DFT results

PBEsol predicts that a RbSbO₂(001) slab (C2/c) (9.3 Å film) has an ionization potential of 4.41 eV.
r2SCAN+rVV10 gives the (100) surface plane of yttrium gold oxide (YAuO) (P4/nmm) (7.6 Å film) an ionization potential of 4.03 eV.
HSE06+D3(BJ) predicts that a 2D slab of HfZrS₂Se₂ (Pm) (1 layer) (remark: doubtful) has an ionization potential of 6.37 eV.
LDA gives a Pb₄AsI₅(100) slab (C2/m) (9.6 Å film) an ionization potential of 4.89 eV.
HLE16 predicts that the (010) surface of Zn5S3Se2 (Imm2) (9.7 Å film) has an ionization potential of 7.38 eV.
LDA predicts that a MgCdSeTe(010) slab (Cc) (17.6 Å film) has an ionization potential of 5.82 eV.
PBEsol gives a BaRhO₆I(112̄0) slab (P312) (10.5 Å film) an ionization potential of 5.32 eV.
r²SCAN predicts that a calcium nitride(112̄0) slab (P3̄m1) (5.8 Å film) has an ionization potential of 2.97 eV.
HISS gives a PbSbO₂I(100) slab (Cmcm) (8.6 Å film) an ionization potential of 6.76 eV.
r²SCAN gives the (100) surface of Ca2CdSbBi (Cmc21) (7.0 Å film) an ionization potential of 4.25 eV.
r²SCAN predicts that the (100) surface of VOF (Pnma) (10.5 Å film) has an ionization potential of 4.85 eV.
HSE06 predicts that the (100) surface plane of sodium mercury tin selenide (Na₂HgSnSe₄) (I4̄) (13.5 Å film) has an ionization potential of 6.17 eV.
r²SCAN gives the (110) surface plane of cesium manganese chloride (Cs₂MnCl₆) (Fm3̄m) (10.7 Å film) an ionization potential of 7.06 eV.
HSE12 gives substitutional P on the N site (site 1 of 3) in a sheet of copper(II) tetracyanoborate (1 in 8) (remark: doubtful) an ionization potential of 7.83 eV.
r²SCAN predicts that a slab model of the (110) surface of ordered Rb₀.₂K₀.₈F (about 11 Å thick ({321} on the underlying cubic axes), with Cs for the outermost K) has an ionization potential of 5.39 eV.
PBEsol gives the (11-20) surface of Sr3Bi2 (P-3m1) (14.1 Å film) an ionization potential of 3.22 eV.
HISS gives a 2D slab of TeSe₂ an ionization potential of 5.93 eV.
PBEsol gives a Ce₂N₂Se(112̄0) slab (P3̄m1) (5.8 Å film) an ionization potential of 4.13 eV.
r2SCAN+rVV10 predicts that the (010) surface of Sr3As2 (Immm) (8.9 Å film) has an ionization potential of 3.19 eV.
r²SCAN gives a slab model of the (112̄0) surface of gadolinium copper oxide (GdCuO₂) (about 7 Å thick (on the ordered crystal's own axes)) an ionization potential of 3.90 eV.
HSE06 gives an ordered In₀.₇₅Al₀.₂₅P(112̄0) slab (R3̄m) (3.8 Å film) an ionization potential of 4.97 eV.
mBEEF gives the (112̄0) surface plane of francium lutetium selenide (FrLuSe₂) (R3̄m) (6.2 Å film) an ionization potential of 4.08 eV.
PBEsol gives the (010) surface plane of vanadium cobalt nickel silicide (VCoNi₂Si₅) (Imm2) (3.8 Å film) an ionization potential of 4.56 eV.
HISS predicts that a Ga₃Al₂P₃Sb₂(100) slab (Imm2) (4.0 Å film) has an ionization potential of 6.12 eV.